First-principles data

Calculations on tetragonal CaLaTe4Y2 [P4/mmm] (wavelength: 555, thickness: 200) with PBEsol, for the best-conducting or the mean polarisation (remark: above a zero of ε1 at 1.67 eV that is too damped to count) yield an energy of the lowest plasmon for the best-conducting or the mean polarisation of 14.88 eV.

With r²SCAN, for the best-conducting or the mean polarisation, we obtain for monoclinic Se2SnY3 [C2/c] (remark: above a zero of ε1 at 1.13 eV that is too damped to count) an energy of the lowest plasmon for the best-conducting or the mean polarisation of 14.94 eV.

Calculations on hexagonal N2Ta3 [P63/mmc] with r²SCAN+rVV10, for the best-conducting or the mean polarisation (remark: above a zero of ε1 at 0.74 eV that is too damped to count) yield an energy of the lowest plasmon for the best-conducting or the mean polarisation of 15.51 eV.

Calculations on hexagonal GaHf3N2 [P63/mmc] with r²SCAN+rVV10, for the best-conducting or the mean polarisation (remark: above a zero of ε1 at 0.43 eV that is too damped to count) yield an energy of the lowest plasmon for the best-conducting or the mean polarisation of 15.90 eV.